Mn5Si3-type Y5Si3 was studied in vdW-DF-cx, where its electronic DOS in a window of about ±0.4 eV centered on the Fermi energy equals 0.665 states/eV per atom.
Mn3Fe3Co2Ni2 (P4mm) was studied in PBEsol (remark: doubtful), where its electronic DOS in a window of about ±0.4 eV centered on the Fermi energy equals 1.341 states/eV per atom, its spin polarization ratio near the Fermi energy equals 11.31 % and its largest local spin magnetic moment μ_spin equals 2.222 Bohr magnetons.
Ga incorporated on the Al sublattice (Ga(Al)) in hafnium tantalum aluminum carbide Hf2Ta2AlC3 (P63/mmc, no. 194) (25% Ga) was studied in HSE06, where its electronic DOS in a window of about ±0.4 eV centered on the Fermi energy equals 0.214 states/eV per atom.
Neutral O in an interstitial position (O(i)) in TaMoCN (P-3m1, no. 164) (32-atom cell) was studied in MVS, where its electronic DOS in a window of about ±0.4 eV centered on the Fermi energy equals 0.337 states/eV per atom.
Within HSE12, the yttrium copper oxide YCu7O12 (Im-3, no. 204) (remark: doubtful: the cells may be in different spin or electronic states, so their differences needn't come from the stated change) is found to have an electronic DOS in a window of about ±0.4 eV centered on the Fermi energy of 0.206 states/eV per atom.
Si incorporated on the Al sublattice (Si(Al)) (site 1 of 2) in intermetallic YNi2Al3 (P6/mmm, no. 191) (1 in 18) was studied in HSE06, where its electronic DOS in a window of about ±0.4 eV centered on the Fermi energy equals 0.357 states/eV per atom.
Within HISS, Al incorporated on the Ge sublattice (Al(Ge)) in cobalt germanide Co2Ge (P4/nmm, no. 129) (1 in 8) (remark: doubtful: the cell isn't fully relaxed) is found to have an electronic DOS in a window of about ±0.4 eV centered on the Fermi energy of 0.252 states/eV per atom, a spin polarization ratio near the Fermi energy of 4.63 %, a net spin magnetisation per cell of 30.79 Bohr magnetons and a largest local spin magnetic moment μ_spin of 2.385 Bohr magnetons.
Within r²SCAN, intermetallic CaNb23Au8 (I-4m2, no. 119) is found to have an electronic DOS in a window of about ±0.4 eV centered on the Fermi energy of 1.044 states/eV per atom.
Pb incorporated on the Ge sublattice (Pb(Ge)) in L12 Ni3Ge (1 in 8) was studied in r²SCAN, where its electronic DOS in a window of about ±0.4 eV centered on the Fermi energy equals 0.674 states/eV per atom.
Within optB88-vdW, intermetallic Sr2AuAl7 (P4mm, no. 99) is found to have an electronic DOS in a window of about ±0.4 eV centered on the Fermi energy of 0.301 states/eV per atom.
TiZr2TaSe8 (C2/m) was studied in GFN1-xTB (tight binding) (remark: doubtful: it relaxed to a cell whose proportions differ from the given one's by over 8%), where its electronic DOS in a window of about ±0.4 eV centered on the Fermi energy equals 1.067 states/eV per atom.
the yttrium hafnium germanide YHfGe (P4/nmm, no. 129) was studied in HLE17, where its electronic DOS in a window of about ±0.4 eV centered on the Fermi energy equals 0.814 states/eV per atom.
Mg incorporated on the Ca sublattice (Mg(Ca)) in calcium copper sulfide CaCu3S3 (R-3, no. 148) (1 in 4) was studied in TASK, where its electronic DOS in a window of about ±0.4 eV centered on the Fermi energy equals 0.637 states/eV per atom.
Ni incorporated on the Au sublattice (Ni(Au)) in intermetallic LaPdAuIn (R3m, no. 160) (1 in 8) was studied in HSE06, where its electronic DOS in a window of about ±0.4 eV centered on the Fermi energy equals 0.460 states/eV per atom.
Cd incorporated on the vanadium sublattice (Cd(V)) (7-fold site) in vanadium selenide V5Se4 (I4/m, no. 87) (1 in 15) was studied in PBEsol, where its electronic DOS in a window of about ±0.4 eV centered on the Fermi energy equals 0.739 states/eV per atom.
Within rVV10, the neutral S vacancy (V(S)) (site 3 of 5) in Ti2Pt3S5Se5 (P3m1, no. 156) (45-atom cell) is found to have an electronic DOS in a window of about ±0.4 eV centered on the Fermi energy of 0.412 states/eV per atom.
Within PBEsol, a neutral Zn-on-Pd antisite in Sr2PdZn (R3m) (28-atom cell) is found to have an electronic DOS in a window of about ±0.4 eV centered on the Fermi energy of 0.667 states/eV per atom.
Ta incorporated on the Sn sublattice (Ta(Sn)) in intermetallic Cu3Sn (P63/mmc, no. 194) (1 in 6) was studied in PBEsol, where its electronic DOS in a window of about ±0.4 eV centered on the Fermi energy equals 0.324 states/eV per atom.
Mg incorporated on the Ca sublattice (Mg(Ca)) in intermetallic BaCaPt2Ga2 (P-3m1, no. 164) (1 in 4) was studied in HSE06, where its electronic DOS in a window of about ±0.4 eV centered on the Fermi energy equals 0.485 states/eV per atom.
Within mBEEF, V2Pd2AgAu (C2) is found to have an electronic DOS in a window of about ±0.4 eV centered on the Fermi energy of 0.812 states/eV per atom, a spin polarization ratio near the Fermi energy of 38.73 % and a largest local spin magnetic moment μ_spin of 1.931 Bohr magnetons.
Within MS-PBEl, HfZrTi6Ge4 (Amm2) is found to have an electronic DOS in a window of about ±0.4 eV centered on the Fermi energy of 0.943 states/eV per atom and a ΔH_mix relative to ZrTi3Ge2 (I4mm) and HfTi3Ge2 (I4mm) of 0.290 meV atom⁻¹.
The neutral Mn vacancy (V(Mn)) in intermetallic CrMn2Ga (Fm-3m, no. 225) (32-atom cell) was studied in HLE17 (remark: doubtful), where its electronic DOS in a window of about ±0.4 eV centered on the Fermi energy equals 0.792 states/eV per atom, its spin polarization ratio near the Fermi energy equals -41.40 %, its net spin magnetisation per cell equals 22.22 Bohr magnetons and its largest local spin magnetic moment μ_spin equals 3.555 Bohr magnetons.
the yttrium palladium zinc germanide YPdZnGe2 (I-4m2, no. 119) was studied in BEEF-vdW, where its electronic DOS in a window of about ±0.4 eV centered on the Fermi energy equals 0.230 states/eV per atom.
Zr substituting for Ta (site 2 of 4) in Ta4WTiC6 (P3m1) (1 in 16) was studied in PBEsol, where its electronic DOS in a window of about ±0.4 eV centered on the Fermi energy equals 0.313 states/eV per atom.
A neutral Ge vacancy (site 2 of 3) in Sn4Ge3Si5 (Pmm2) (24-atom cell) was studied in PBEsol, where its electronic DOS in a window of about ±0.4 eV centered on the Fermi energy equals 0.244 states/eV per atom.
Zr8Ga4CN3 (P-3m1) was studied in r2SCAN+SOC, where its electronic DOS in a window of about ±0.4 eV centered on the Fermi energy equals 0.332 states/eV per atom.
The neutral Zr vacancy (V(Zr)) (8-fold site) in intermetallic ScZr3Sn2 (P-4m2, no. 115) (24-atom cell) was studied in LDA, where its electronic DOS in a window of about ±0.4 eV centered on the Fermi energy equals 0.972 states/eV per atom.
A neutral Zr vacancy in ScZr3N (Pm-3m) (35-atom cell) was studied in r2SCAN+rVV10+SOC, where its electronic DOS in a window of about ±0.4 eV centered on the Fermi energy equals 0.876 states/eV per atom.
Within r²SCAN, a neutral Pd interstitial (Pd(i)) in palladium antimonide Pd3Sb2 (Ibam, no. 72) (30-atom cell) is found to have an electronic DOS in a window of about ±0.4 eV centered on the Fermi energy of 0.382 states/eV per atom.
Within MS-PBEl, the strontium palladium gallium silicide SrPdGa2Si (C2, no. 5) is found to have an electronic DOS in a window of about ±0.4 eV centered on the Fermi energy of 0.335 states/eV per atom.
Within r2SCAN+SOC, the copper gallium phosphide Cu4GaP10 (R3m, no. 160) is found to have an electronic DOS in a window of about ±0.4 eV centered on the Fermi energy of 0.329 states/eV per atom.
Within r²SCAN, Au incorporated on the Ru sublattice (Au(Ru)) (site 4 of 4) in barium ruthenium oxide Ba2Ru7O18 (P-1, no. 2) (1 in 7) (remark: doubtful) is found to have an electronic DOS in a window of about ±0.4 eV centered on the Fermi energy of 0.308 states/eV per atom and a largest local spin magnetic moment μ_spin of 1.419 Bohr magnetons.